Calculated properties

Compound; Symmetry; Case; Method; Vacancy-induced change in total magnetic moment [μ_B]
tetragonal ZrNb4Si2Sb; I4/mcm, no. 140; neutral vacancy on the Nb sublattice (VNb); DFT-r2SCAN; 0.00